| Crystal | Symmetry | Case | Theory | Remark | Highest Γ-point phonon frequency [cm⁻¹] | experiment |
|---|---|---|---|---|---|---|
| monoclinic CH$_3$Cl | P2$_1$/c, no. 14 | at 2 GPa | rev-vdW-DF2 | without LO-TO splitting | 3130 | - |
| Ca3Ag3As2Sb | P-62m | - | GGA-PBEsol | without LO-TO splitting | 233 | - |
| hexagonal Zr$_3$Ni$_3$Ge$_2$Si | P$\bar{6}$2m, no. 189 | - | MACE-MPA-0 (machine-learned potential) | without LO-TO splitting | 309 | - |
| B6P2AsSb3 | P3m1 | - | GGA-PBEsol | without LO-TO splitting | 749 | - |
| tetragonal MnPtPdNi$_5$ | P4/mmm, no. 123 | - | PET-OMat-S (machine-learned potential) | without LO-TO splitting | 268 | - |
| Ti3Te4 | R-3 | - | PET-OMat-S (machine-learned potential) | without LO-TO splitting | 264 | - |
| trigonal CuAg$_3$Au$_3$In$_3$ | P3m1, no. 156 | - | PET-OMat-S (machine-learned potential) | without LO-TO splitting | 173 | - |
| cubic Sr$_2$TiOsO$_6$ | Fm$\bar{3}$m, no. 225 | - | GGA-PBEsol | without LO-TO splitting | 808 | - |
| hexagonal Xe (xenon) | P6$_3$/mmc, no. 194 | at 1.5 GPa | rVV10 | without LO-TO splitting | 79 | - |
| hexagonal Fe$_2$Pd$_7$ | P$\bar{6}$2m, no. 189 | - | PET-OMat-S (machine-learned potential) | without LO-TO splitting | 223 | - |
| CaAgBi | P4/nmm | - | GGA-PBEsol | without LO-TO splitting | 168 | - |
| cubic GaCdBi$_2$ | Fm$\bar{3}$m, no. 225 | - | GGA-PBEsol | without LO-TO splitting | 91 | - |
| tetragonal P$_2$O$_2$Te | I4/mmm, no. 139 | - | HSE | without LO-TO splitting | 445 | - |
| monoclinic Al$_3$AsS$_3$ | Cm, no. 8 | - | MACE-MPA-0 (machine-learned potential) | without LO-TO splitting | 478 | - |
| monoclinic Li$_3$CrH$_6$ | C2/m, no. 12 | - | PET-OMat-S (machine-learned potential) | without LO-TO splitting | 1755 | - |
| rhombohedral Au$_2$NiSn | R3m, no. 160 | - | GGA-PBEsol | without LO-TO splitting | 209 | - |
| rhombohedral HgBiP | R3m, no. 160 | - | SevenNet-0 (machine-learned potential) | doubtful: it relaxed to a cell whose proportions differ from the given one's by over 8%; without LO-TO splitting | 276 | - |
| tetragonal Pd$_5$Ag$_2$S | I4mm, no. 107 | - | PET-OMat-S (machine-learned potential) | without LO-TO splitting | 332 | - |
| monoclinic C$_{18}$H$_{10}$Cl$_2$N$_2$O$_4$ | P2$_1$/c, no. 14 | at 1.5 GPa | r²SCAN+D3(BJ) | without LO-TO splitting | 3258 | - |
| tetragonal TaAg$_6$Sb | P4/mmm, no. 123 | - | HSE | doubtful: it relaxed to a cell whose proportions differ from the given one's by over 8%; without LO-TO splitting | 156 | - |
| tetragonal PbGeP$_2$ | I$\bar{4}$2d, no. 122 | - | PET-MAD-S 1.6 (machine-learned potential) | without LO-TO splitting | 371 | - |
| rock-salt thallium chloride | Fm$\bar{3}$m, no. 225 | - | HSE | without LO-TO splitting | 62 | TlCl (Pm-3m): zone-centre TO phonon = 63.7 cm⁻¹ (table mostly at 300 K) |
| Ti2Co2Cu2GaAl | P-4m2 | - | SevenNet-l3i5 (machine-learned potential) | doubtful: it relaxed to a cell whose proportions differ from the given one's by over 8%; without LO-TO splitting | 311 | - |
| orthorhombic Mg$_4$SnTe$_5$ | Imm2, no. 44 | - | PET-OMat-S (machine-learned potential) | without LO-TO splitting | 263 | - |
| AlB2-type chromium diboride | - | - | GGA-PBEsol | without LO-TO splitting | 947 | - |
| wurtzite aluminum phosphide | - | - | GGA-PBEsol | without LO-TO splitting | 434 | - |
| IrNi5 | Cmmm | - | PET-OMat-S (machine-learned potential) | without LO-TO splitting | 266 | - |
| trigonal CdHgSTe | P3m1, no. 156 | +1% biaxial strain in the (11-20) plane | GGA-PBEsol | without LO-TO splitting | 237 | - |
| InGaAs2 | P3m1 | - | r²SCAN | without LO-TO splitting | 246 | - |
| tetragonal Sc$_2$FeTl$_4$Sn$_2$ | I4/mmm, no. 139 | - | GGA-PBEsol | without LO-TO splitting | 202 | - |
| cubic TaIrCo$_4$ | F$\bar{4}$3m, no. 216 | - | r²SCAN | doubtful; without LO-TO splitting | 352 | - |
| Mg2AuInS4 | I-42m | - | PET-MAD-S 1.6 (machine-learned potential) | without LO-TO splitting | 346 | - |